Simulation summary

[r²SCAN] GdTaO4 in P2/c, (010) surface, ending in 2 O over Gd, from the bulk band edges: EA = 3.23 eV
[HSE06] (010)-oriented PdAu2F8 surface in P21/c, terminated by F over Au, from the bulk band edges: EA = 6.83 eV
[r²SCAN] chernovite (yttrium orthoarsenate), (110) slab, terminated by 2 O over YAs, from the bulk band edges: EA = 3.50 eV
[r2SCAN+rVV10] (010)-oriented K3CeP2S8 surface in P21/c, terminated by K over K and S, from the bulk band edges: EA = 2.69 eV
[r2SCAN+rVV10] (100)-oriented Mg3HgSe4 surface in P-43m, terminated by Mg (out of MgHg) over 2 Se, from the bulk band edges: EA = 4.02 eV
[HSE06] (001)-oriented Zr2SeS3 surface in Pmn21, terminated by 2 S over 2 Zr, from the bulk band edges: EA = 5.00 eV
[HSE06] (10-11)-oriented Sr3CaMnO6 surface in R-3c, terminated by Sr over O, from the bulk band edges: EA = 1.24 eV
[HSE06] (010)-oriented Sr2GdSbO6 surface in P21/c, terminated by O over O and SrO, from the bulk band edges: EA = 1.59 eV
[HSE06] (110)-oriented Ti3Ni4Sb4 surface in I-42m, terminated by TiNi2Sb2 over Ni, from the bulk band edges: EA = 4.06 eV
[r2SCAN+rVV10] (10-11)-oriented rubidium magnesium trichloride surface in P63/mmc, terminated by Rb (out of RbCl) over RbCl3, RbCl and Mg, from the bulk band edges: EA = 0.53 eV
[r²SCAN] (100)-oriented potassium perbromate surface in Pnma, terminated by O (out of 3 O) over Br, 2 O (out of 3 O), K, O, O, K and 3 O, from the bulk band edges: EA = 4.72 eV
[HSE06] (0001)-oriented GaGeAsS surface in P3m1, terminated by As over Ge, from the bulk band edges: EA = 4.00 eV
[HSE06] (110)-oriented TlSe-type thallium monosulfide surface, terminated by half a plane of Tl over S, from the bulk band edges: EA = 3.60 eV
[r²SCAN] Zn3GaAlSe6 in R3, (11-20) surface, ending in Zn over Zn2Se3, from the bulk band edges: EA = 4.00 eV
[HSE06] (11-20)-oriented 2H-copper(I) chromite surface, terminated by CuCrO2 over CuCrO2, from the bulk band edges: EA = 1.86 eV
[r2SCAN+rVV10] Cs4MnAs2S8 in P-1, (-111) surface, ending in S over 2 Cs, from the bulk band edges: EA = 2.54 eV
[HSE06] Pb2As3O6Br in P21/m, (102) surface, ending in Pb over O, from the bulk band edges: EA = 1.72 eV
[r²SCAN] (01-1)-oriented potassium plumbite surface in P-1, terminated by 2 K over K2PbO3, from the bulk band edges: EA = 1.35 eV
[r²SCAN] NaInS2 in R-3m, (10-11) surface, ending in half a plane of Na over S, from the bulk band edges: EA = 3.09 eV
[r2SCAN+rVV10] (001)-oriented C4H3KN2O4 surface in C2/c, terminated by O over K, from the bulk band edges: EA = 2.60 eV
[r²SCAN] (11-20)-oriented SnNb(PO4)3 surface in R3c, terminated by 4 O over P and 2 P, from the bulk band edges: EA = 7.21 eV
[r²SCAN] YScO3 in R-3, (0001) surface, ending in Y over 3 O, from the bulk band edges: EA = -1.07 eV
[HSE06] (010)-oriented monoclinic strontium cobalt tungstate surface, terminated by O over O, from the bulk band edges: EA = 3.12 eV
[HSE06] CaMg(AsO4)F in C2/c, (11-1) surface, ending in Ca over O, from the bulk band edges: EA = 0.96 eV